formula  space group  case  method  result  experiment
Hf2CSn MAX phase  P63/mmc  -  PBEsol  formation energy -0.85 eV/atom  -
HfIr2Ga  I4/mmm  -  MS0  density of states within about 0.2 eV of the Fermi level 0.217 states/eV per atom; mean Fermi velocity 8.995 10⁵ m/s  -
BiSbSe3  P21/m  -  LDA  volume 28.5 Å³/atom  -
rhombohedral KNbO3  R3m  +2% biaxial strain in the (11-20) plane  r²SCAN+D3(BJ)  static dielectric constant 28.9  unstrained KNbO3 (Amm2): static permittivity 1000 (single crystal, component paired with r42)